Calculated properties

With LDA, we obtain for rhombohedral WSSe [R3m, no. 160] (remark: doubtful: it includes the strain energy of another functional's geometry) an E_rel (reference: P3m1 ordering, 13% unlike pairs) of -5.031 meV/atom.